CuFe2V (I-4m2, no. 119)
functional: GGA-PBEsol
remark: doubtful; without LO-TO splitting
highest zone-center phonon frequency: 292 cm-1

BeCaSe2 (I-42d, no. 122)
functional: GGA-PBEsol
remark: without LO-TO splitting
highest zone-center phonon frequency: 504 cm-1

SnIn2ZnO6 (R3, no. 146), +2.4% uniaxial strain along [0001], other dimensions held
functional: GGA-PBEsol
remark: without LO-TO splitting
highest zone-center phonon frequency: 592 cm-1

Al2Ca2Se5 (P-3m1, no. 164), +1% biaxial strain in the (0001) plane
functional: HSE06+D3
remark: without LO-TO splitting
highest zone-center phonon frequency: 473 cm-1

CoCr2 (Fd-3m, no. 227), -1% biaxial strain in the (111) plane
functional: PET-MAD-S 1.6 (machine-learned potential)
remark: without LO-TO splitting
highest zone-center phonon frequency: 422 cm-1

strontium pyroantimonate (Imma, no. 74), -0.8% biaxial strain in the (001) plane
functional: r²SCAN
remark: without LO-TO splitting
highest zone-center phonon frequency: 790 cm-1

AlNi5 (Cmmm, no. 65), -1.5% uniaxial strain along [001]
functional: r²SCAN
remark: without LO-TO splitting
highest zone-center phonon frequency: 348 cm-1

CdSe (Pmmn)
functional: r²SCAN
remark: without LO-TO splitting
highest zone-center phonon frequency: 207 cm-1

YTeBr (Pmmn, no. 59), +2% biaxial strain in the (001) plane
functional: rVV10
remark: without LO-TO splitting
highest zone-center phonon frequency: 183 cm-1

Ga2Al3N4As (R3m, no. 160)
functional: GGA-PBEsol
remark: without LO-TO splitting
highest zone-center phonon frequency: 783 cm-1

MoLiCs2F6 (Fm-3m, no. 225)
functional: r²SCAN
remark: without LO-TO splitting
highest zone-center phonon frequency: 482 cm-1

TlI (Fm-3m), on the lattice of TlAt
functional: SOGGA
remark: without LO-TO splitting
highest zone-center phonon frequency: 49 cm-1
observed: unstrained TlI (CsCl type, Pm-3m): zone-centre TO phonon 52 cm⁻¹

Ni2LaCaAs2 (P-3m1, no. 164)
functional: GGA-PBEsol
remark: without LO-TO splitting
highest zone-center phonon frequency: 261 cm-1

SnCdNa2Te4 (I-4, no. 82), on the lattice of Na2ZnSnTe4
functional: r²SCAN
remark: without LO-TO splitting
highest zone-center phonon frequency: 199 cm-1

Ga2Zr (Cmcm, no. 63)
functional: GGA-PBEsol
remark: without LO-TO splitting
highest zone-center phonon frequency: 252 cm-1

MoTi4 (I4/m, no. 87)
functional: r²SCAN
remark: without LO-TO splitting
highest zone-center phonon frequency: 269 cm-1

InAlB2P4 (Pmm2), at 5 GPa
functional: HSE
remark: without LO-TO splitting
highest zone-center phonon frequency: 702 cm-1

SnInSb (P3m1, no. 156), on the lattice of AuSnSb
functional: r²SCAN
remark: without LO-TO splitting
highest zone-center phonon frequency: 150 cm-1

CaCs2H2F2 (I4/mmm, no. 139)
functional: optB88-vdW
remark: without LO-TO splitting
highest zone-center phonon frequency: 953 cm-1

AlRh2Ti (P4/mmm, no. 123)
functional: GGA-PBEsol
remark: without LO-TO splitting
highest zone-center phonon frequency: 364 cm-1

MgScPdCu (F-43m)
functional: HSE
remark: without LO-TO splitting
highest zone-center phonon frequency: 267 cm-1

alpha-Bi2O3 (P21/c), at 10 GPa
functional: GGA-PBEsol
remark: without LO-TO splitting
highest zone-center phonon frequency: 548 cm-1

PbSn2Si (I-42d, no. 122)
functional: MACE-MPA-0 (machine-learned potential)
remark: without LO-TO splitting
highest zone-center phonon frequency: 243 cm-1

FeGaLa2O6 (R-3, no. 148)
functional: PBE0
remark: not the ground state; without LO-TO splitting
highest zone-center phonon frequency: 720 cm-1